First-principles data

LAK with a full core hole on r2SCAN geometries run on a-InGaZnO4 (cooling rate 270 K/ps), O atom (of a hydroxyl; neighbours Ga at 1.87 Å (which has 4 O), In at 2.26 Å (6 O); H at 0.983 Å; 0.98 Å from the defect) at interstitial H (charge +1; as a hydroxyl; nearest metals Ga at 2.4 Å, Ga at 2.6 Å, In at 2.7 Å, In at 2.8 Å and Ga at 2.9 Å), convolved with a 1 eV broadening function, energies calibrated on the observed peak of ZnO (remark: not checked against measurements; a learned potential made the glass) finished: O K-edge absorption cross section at the 1st of 2 peaks = 0.93 Mb, peak absorption cross section at the oxygen K edge (2nd peak out of 2) = 1.69 Mb
HSE06 ΔSCF on r2SCAN+rVV10 geometries run on clean m-HfO2(001), C atom (in C3H9Si; bonded to 3 H and Si; one of 3 alike) of reacted SiMe3Cl (split into C3H9Si (on O) and Cl (on Hf)), coverage 0.95 × 10¹⁴ cm⁻² (remark: not checked against measurements; the surface is metastable, as it has a lower form; other products may be lower) finished: C 1s binding energy shift relative to C bonded to 3 H and one Si in gas-phase SiMe3Cl = -0.82 eV
ωB97M-V/C-PCM//B3LYP-D4 with no outer waters and a literature proton hydration energy run on deprotonation of [AsO(OH)3] to [AsO2(OH)2]⁻ and H⁺ in aqueous solution (remark: the same calculation in ωB97M-V/SMD missed its lab check) finished: −log₁₀ Ka (T = 25 °C) = 2.7
HSE06 run on Ti2Rh (No. 139), crystal structure from r2SCAN finished: average Fermi velocity = 5.85 ×10⁵ m/s
a collision-limit estimate on CCSD(T)//PBE0-D3(BJ) run on the gas-phase reaction Zr(NHtBu)(OMe)3 → Zr(OMe)3 + NHtBu (remark: not checked against measurements) finished: common logarithm of an upper bound on the high-pressure-limit rate constant in s⁻¹ at 200 °C = -22.6, common logarithm of an upper bound on the high-pressure-limit rate constant in s⁻¹ at 300 °C = -15.0, common logarithm of an upper bound on the high-pressure-limit rate constant in s⁻¹ at 400 °C = -9.7
transition-state theory on HSE06-D3(BJ)//r2SCAN+rVV10 run on amorphous SiO2 surface bearing 4.1 OH groups per nm², reaction [C4H7O2]* + MoO2Cl2 → Cl* + [C4H7O2]MoO2Cl at a full inhibitor layer of butanoic acid (bound by nPrCOOH + OH* → C4H7O2* + H2O; 3.4 per nm²), lateral cell area 1.45 nm², under 10 Pa of gas (remark: not checked against measurements; one patch of a glass that a learned potential made; the slab has a lower form; with estimated vibrations) finished: lg(k/s⁻¹) for the reaction starting from the adsorbed state, 400 °C = -1.8
r2SCAN with HSE06 band edges run on β-SiC, argon interstitial (remark: the carriers may be the host's own; a lower state may be missing) finished: zero-phonon line for hole capture in charge state +1 = 1.41 eV, E_rel (h⁺ capture at q = +1) = 0.33 eV, ⟨ħω⟩ (h⁺ capture, initial q = +1) = 85 meV, HR factor S, lower limit (h⁺ capture, charge state +1) = 3.8, classical barrier for nonradiative hole capture in charge state +1 = 0.91 eV, luminescence band width at 300 K for capture of a hole by the defect with charge +1 = 0.41 eV
RPBE//rev-vdW-DF2 run on surface-bound C6H6 on the (10-11) facet of ruthenium, periodic surface cell of 1.59 square nanometres (remark: not checked against measurements) finished: average adsorption energy per adsorbate at a coverage of 0.6 nm⁻² (negative if bound) = -0.87 eV, average adsorption energy per adsorbate at a coverage of 1.3 nm⁻² (negative if bound) = -0.80 eV, average adsorption energy per adsorbate at a coverage of 1.9 nm⁻² (negative if bound) = -0.69 eV, average adsorption energy per adsorbate at a coverage of 2.5 nm⁻² (negative if bound) = -0.50 eV
RPBE//rev-vdW-DF2 run on the reaction Al(CH3CH(CH2)CH3)3Cl* → Al(CH3CH(CH2)CH3)2Cl* + CH3CH(CH2)CH3* on Al/Sc-terminated Al3Sc(111) finished: transition-state energy relative to the adsorbed reactant = 0.80 eV
HISS run on Si-I, tantalum at a substitutional site, spin magnetic moments of 0 and 1 μB in charge states +1 and 0, respectively (remark: such values missed their lab check) finished: vertical emission energy for recombination of a conduction band electron with the defect in charge state +1 = 0.41 eV, Franck-Condon photoionization energy for hole release from charge +1 = 1.00 eV
r2SCAN+rVV10//rev-vdW-DF2 run on CH2CCHC adsorbed on Si-terminated PtSi(011) (axes b < a < c) (remark: the same calculation in rev-vdW-DF2 missed its lab check) finished: formation energy referenced to gas-phase CH4 and H2 = 6.08 eV
r2SCAN ΔSCF on r2SCAN+rVV10 geometries run on clean Mo(110) surface, O atom (bonded to C, and to 2 Mo of the surface) of intact adsorbed hexafluoroacetylacetone (enol), coverage 0.89 × 10¹⁴ cm⁻² (remark: its lab check passed, but had no case like this) finished: O 1s BE (vs. EF, one-point calibration to experiment) = 531.39 eV
PBEsol run on 2-atom Al cluster on bare distorted cubic TaN(100), most stable flat-lying geometry (remark: a soft, vacancy-free slab, unlike the real crystal) finished: d_min(Al-Al) in the cluster = 2.88 angstrom, nearest-neighbour distance to surface N = 1.97 angstrom, net Bader charge of the cluster = 0.93 e, Σm_Hirshfeld over the cluster atoms (spin only) = 0.0 μ_B, energy to detach the cluster from the support with its shape held frozen (positive if bound) = 5.46 eV
PBEsol ΔSCF on r2SCAN geometries run on beta-Si3N4 (P63/m), C on Si's site next to interstitial O, charge -2, atom: N with 1 C at 1.43 Å and 2 Si at 1.77 to 1.79 Å, 1.4 Å from the defect (remark: such values missed their lab check) finished: N 1s XPS chemical shift vs. the equivalent site in the defect-free crystal = -0.16 eV, N 1s core-level binding energy shift relative to the average over N sites in the perfect crystal = -0.06 eV
ωB97M-V//ωB97X-D3(BJ) run on gas-phase dissociative ionization e⁻ + GaMe3(NHMe2) → GaMe2(NHMe2)⁺ + CH3 + 2 e⁻ (remark: not checked against measurements) finished: thermodynamic threshold energy at 0 K = 8.09 eV
HSE06 + Boltzmann transport with a constant mean free path run on alpha-Ti2Be17, crystal structure from r2SCAN (remark: not checked against measurements) finished: transverse ordinary magnetoresistance Δρ/ρ0 (three-axis mean, B × mean free path = 100 T·nm) = 2.9 %, transverse ordinary magnetoresistance Δρ/ρ0 (three-axis mean, B × mean free path = 1000 T·nm) = 57 %, longitudinal orbital MR ratio [ρ(B) − ρ(0)]/ρ(0) at Bℓ = 100 T nm, three-axis mean = 1.5 %, longitudinal orbital MR ratio [ρ(B) − ρ(0)]/ρ(0) at Bℓ = 1000 T nm, three-axis mean = 27 %
HSE06 run on an N dangling bond (backed by two Si) with added H near the interface of SiO2 on Si3N4, 3.7 Å into the amorphous Si3N4 from interface 2 (remark: one site in one model; a lower structure may be missing; not checked against measurements) finished: energy change on passivation, atoms exchanged with H2 molecules, Fermi level at midgap of amorphous Si3N4 (negative if exothermic) = -1.69 eV
rev-vdW-DF2 run on reaction Rh(Cp)* + H* → Rh* + CpH* on Al/Rh-terminated RhAl(110) (remark: the saddle has no imaginary mode on a rigid slab; the saddle is only one stage's, and another may be higher; DFT didn't follow the whole path) finished: TS Rh···C distance (bond cleavage) = 3.56 angstrom, TS C···H distance (bond formation) = 1.15 angstrom, net adsorbate charge at the transition state from Bader analysis = -1.07 e, ΔE_ZPE‡ for the forward reaction = 0.04 eV
LAK on r2SCAN geometries run on amorphous In-Ga-Zn oxide (In:Ga:Zn = 1:1:2), O atom (bonded to 1 In, 1 Ga and 2 Zn; 3.49 Å from the defect) at interstitial H (charge -1; as a hydroxyl; nearest metals Ga at 2.4 Å, In at 2.7 Å, In at 2.8 Å, Zn at 3.0 Å and In at 3.0 Å) (remark: such values missed their lab check; a learned potential made the glass; it may ionize in a larger cell; metals trap two of the electrons, and in HSE06 such forms are almost never as stable as charge +1; includes a lasting rearrangement of the glass) finished: ¹⁷O quadrupolar coupling constant C_Q = -1.42 MHz
harmonic transition-state theory on optB88-vdW//rev-vdW-DF2 run on SiH2OC(CH3)(CHC(CH3)(O))* → SiHOC(CH3)(CHC(CH3)(O))* + H* on Ir(211) (remark: the same calculation in rev-vdW-DF2 missed its lab check on barriers; the saddle is mainly another motion than the bond's breaking) finished: 300 °C reverse rate constant per site at unit coverages, log10(k/s⁻¹) = 0.4
r2SCAN + Landauer transport run on RuAl (CsCl prototype) with Ru replaced by Cu at the Σ5 [001](310) STGB, solute coverage 1.18 atoms/nm² (remark: this method missed its lab check on pure metals' clean boundaries; the solute hardly binds there; the solute's site lies off the boundary plane; may not be converged) finished: RA_doped − RA_clean = -0.24 fΩ m², resistance-area product = 2.16 fΩ m², mean electron reflection probability = 73.8 %, Landauer G/A = 0.3424 ×10¹⁵ S/m²
rev-vdW-DF2 run on Al(C2H5)Cl adsorbate on γ-phase TiAl(110) with Al termination (remark: this method missed its lab check) finished: reaction energy to form it from solid aluminum and gaseous CH4, HCl and H2 = -1.04 eV
scalar-relativistic PBE0 run on single gas-phase pair of neutral Fe and Ir atoms, lowest-energy state found, separate α and β spatial orbitals (remark: unlike r2SCAN's) finished: net number of unpaired electrons at 1.5 Å = 1
LAK + Boltzmann transport with a constant mean free path run on TaNiB2 (Pnma), r2SCAN structure, axes b < a < c (remark: not checked against measurements) finished: transverse ordinary magnetoresistance Δρ/ρ0 (three-axis mean, B × mean free path = 100 T·nm) = 1.8 %, transverse ordinary magnetoresistance Δρ/ρ0 (three-axis mean, B × mean free path = 1000 T·nm) = 36 %, longitudinal orbital MR ratio [ρ(B) − ρ(0)]/ρ(0) at Bℓ = 100 T nm, three-axis mean = 0.68 %, longitudinal orbital MR ratio [ρ(B) − ρ(0)]/ρ(0) at Bℓ = 1000 T nm, three-axis mean = 14 %